First-principles data

binary-encounter-Bethe (BEB) theory on Hartree-Fock orbitals with an ωB97M-V threshold gives gaseous Ni(allyl)(hfac) (name: (allyl)(hexafluoroacetylacetonato)nickel) (remark: not checked against measurements; its ionization threshold is unsure) a maximum of the total ionization cross section σ_ion(E) for electron collisions of 24.0 Å² and a peak position of the electron-impact ionization cross section of 108 eV.